We ran HSE06-D3(BJ)//r²SCAN+rVV10 with a CCSD(T) cluster correction on the etch step (*NH)3SiF + H(g) → (*NH)2SiHF + *NH• (H• breaking the Si-N back bond, from the Si side; NH in place of three of the site's O neighbours) on hydroxylated α-cristobalite SiO₂(101) surface with a single-silanol density of 4.9 OH/nm² (in-plane supercell area: 1.63 nm2) (remark: not checked against measurements) and found that its adsorption energy of the reactant in the initial state, negative when bound is -0.03 eV.